α-cristobalite SiO2(101) with 4.9 Q³ silanols/nm², surface O atom (bonded to Si, and to Hf of the adsorbate; 0.3 Å below the adsorbate-free surface's top heavy atom) beside the adsorbed product of the step O-HfBr3* + H2O → O-HfBr2(OH)* + HBr (earlier: HfBr4 binds at O-H and loses Br as HBr), coverage 0.61 per nm²
functional: HSE06 ΔSCF on r2SCAN+rVV10 geometries
remark: its lab check passed, but had no case like this; the product may have lower forms
O 1s XPS binding energy referred to the vacuum level of the surface before adsorption and calibrated to a single measured peak: 536.99 eV
XPS chemical shift of O 1s from the substrate component: -0.96 eV